layer of Ru adatoms on the Al-terminated (100) surface of RuAl, slab cell with a surface area of 1.07 nm² by RPBE//rev-vdW-DF2 (remark: not checked against measurements; lies above a mixture of thinner and denser layers in rev-vdW-DF2; the program warned about an electronic state) -> mean formation energy per adsorbate (11.2 per nm², against Ru(s)) 0.68 eV, mean formation energy per adsorbate (13.0 per nm², against Ru(s)) 0.62 eV
aqueous NbO(OH)2-ONbO(OH)2 + HF reaction (Nb–O cleavage, Nb2O5 cluster model), 3 additional explicit H₂O, etchant at 1 mol L⁻¹, path starting with binding of the new group at the metal center by LC-ωPBE-D3(BJ)/SMD//B3LYP-D4 (remark: this method missed its lab check; the change with temperature is unreliable; a lower path may exist; the metal has fewer neighbors than in many solids, so may react far more easily than its film; the metal may hold too few waters; ωB97M-V's barriers on metals are below measured ones; forms with a further bridge, which can be much lower, were left out) -> log10 of the Eyring rate per bond in s⁻¹ (80 °C, 1 mol/L of etchant) 1.7
bare NiAl(110), I atom (bonded to Si; one of 3 alike) of intact adsorbed SiI4, coverage 1.08 per nm² by PBEsol ΔSCF on r²SCAN+rVV10 geometries (remark: not checked against measurements; at best metastable, as a reacted form is lower) -> core-level I 3d5/2 binding-energy shift (relative to I bonded to Si in gaseous SiI4, after adding the adsorbate-free surface's work function) -1.75 eV
wurtzite GaN in P63mc, Ni_Ga center, charge 0, spin 3/2, about C3v symmetry, nucleus: Ga with 4 N at 1.94 to 1.95 Å, 3.18 Å from the atom with the most spin, mean of 6 alike by HSE06 (remark: the isotropic part lacks core polarization) -> isotropic ⁶⁹Ga hyperfine coupling a -2.57 MHz, axial ⁶⁹Ga hyperfine coupling b (A∥ = a + 2b) 0.86 MHz
the aqueous cleavage of the Si-Ge bond of SiH2(GeH3)-GeH3 (a cluster model of SiGe) by NH3, 3 further explicit waters, etchant at 1 mol/L, direct path with no adduct by B3LYP-D4/C-PCM (remark: this method missed its lab check; ωB97M-V's barriers for Ge and SiGe are far above those from measured etch rates) -> Gibbs energy rise at 25 °C (between the two points that set ωB97M-V's barrier) 121.3 kJ/mol
bare Mo(110) versus amorphous Si3N4 with 4.3 NH2 and 4.3 NH per nm², initial uptake of Mo(CO)6 after the inhibitor pyridine (100 Pa; a layer with a one-molecule gap in each cell wherever it stays), precursor at 10 Pa by transition-state theory on optB88-vdW//r²SCAN+rVV10 (no better than guessing on published processes) (remark: r2SCAN+rVV10 missed its lab check on sticking probabilities; first steps on ideal surfaces, not a film's selectivity; one patch of a glass that a learned potential made; the slab has a lower form; this approach missed its lab check on selectivity; uptake on Mo(110) is rough) -> log10 of the uptake rate on Mo(110) over that on Si3N4 (150 °C) 7.3, log10 of the uptake rate on Mo(110) over that on Si3N4 (250 °C) 5.6, log10 of the uptake rate on Mo(110) over that on Si3N4 (350 °C) 4.2
substrate-free ZrO2 film 6 cation layers thick, cut parallel to the (001) plane of the tetragonal P42/nmc crystal, Miller indices refer to a 3.6 × 3.6 × 5.2 Å cell, 2×1 supercell, clean surfaces by r²SCAN+rVV10 (remark: not checked against measurements) -> effective coordination number in cation layer 1 (counted from the surface, mean of both faces) 4.6, effective coordination number in cation layer 2 (counted from the surface, mean of both faces) 5.8, effective coordination number in cation layer 3 (counted from the surface, mean of both faces) 6.2
SiFN(CH3)2 dissociation into N(CH3)2 and SiF on the Ni-terminated (100) surface of δ-Ni2Si (lattice axes b < a < c) by harmonic transition-state theory on optB88-vdW//rev-vdW-DF2 (remark: the same calculation in rev-vdW-DF2 missed its lab check on barriers) -> log10 of the forward rate constant in s⁻¹ (200 °C) 1.8, log10 of the forward rate constant in s⁻¹ (300 °C) 3.8, log10 of the forward rate constant in s⁻¹ (400 °C) 5.2, log10 of the backward rate constant in s⁻¹ (300 °C, per site at unit coverages) 7.4
amorphous InGaZnO4 with a low mass density of 5.24 g cm⁻³, O atom (bonded to 1 In, 1 Ga and 1 Zn; 3.04 Å from the defect) at an O vacancy (charge 0; the missing O was bonded to 1 In and 2 Zn; nearest metals In at 1.7 Å, Zn at 1.7 Å, Zn at 2.9 Å, Ga at 3.1 Å and Ga at 3.3 Å) by HSE06 on r²SCAN geometries (remark: such values missed their lab check; a learned potential made the glass) -> quadrupole coupling C_Q of ¹⁷O 4.30 MHz
B4 ZnO, N_O center, charge 0, spin 1/2, about Cs symmetry, nucleus: O with 4 Zn at 1.96 to 1.98 Å, 3.27 Å from the atom with the most spin, mean of 2 alike by r²SCAN on HSE06 geometries (remark: its structure isn't quite that of the measured centre; in a test radical the isotropic part was over 25% off the all-electron value) -> isotropic ¹⁷O hyperfine coupling a 1.11 MHz, axial ¹⁷O hyperfine coupling b (A∥ = a + 2b) -1.19 MHz
butanal adsorbed on TiN(111), with a full layer of O in the places of the next N, coverage 1.08 per nm², intact by rev-vdW-DF2 (remark: not checked against measurements; an idealized termination; a bond of the surface opens) -> adsorption energy (negative if bound) -0.71 eV
HfO2/SiO2/Si(001) stack with La doping in the dielectric, mean line of the regular O atoms inside the amorphous SiO2 on the channel's upper face in a stack by HSE06 ΔSCF (remark: one small model of the interface) -> core-level O 1s binding energy (from the valence band maximum of Si, calibrated to one measured line) 532.13 eV
alpha-Ga2O3 in R-3c, Sb_Ga center, uncharged by PBEsol -> on-site force constant of Sb (softest direction) 13.6 eV/Å², on-site force constant of Sb (intermediate direction) 18.0 eV/Å², on-site force constant of Sb (stiffest direction) 18.0 eV/Å²
Ru segregant at the Σ3 (111)[1-10] STGB in bcc Mo, most favorable interstitial site, 1 solute per 0.69 nm² of boundary by r2SCAN (remark: this method missed its lab check) -> segregation energy from a substitutional site in bulk Mo (negative if bound) -0.19 eV
reaction of NH3* with F* to form NH2* and HF* on Si-terminated C49-TiSi2(021) (cell with a < c < b) by harmonic transition-state theory on rev-vdW-DF2 (remark: this method missed its lab check on barriers) -> log10 of the forward rate constant in s⁻¹ (200 °C, per site at unit coverages) 4.0, log10 of the forward rate constant in s⁻¹ (300 °C, per site at unit coverages) 5.5, log10 of the forward rate constant in s⁻¹ (400 °C, per site at unit coverages) 6.7, log10 of the backward rate constant in s⁻¹ (300 °C, per site at unit coverages) 7.8
SiMe3(NHSiMe3) adsorbed on Si(111), with one H on each top Si atom, adsorbed without dissociation, 0.87/nm² by r²SCAN+rVV10 -> net Bader charge on the adsorbate -0.01 e, vacuum level shift on adsorption 0.00 eV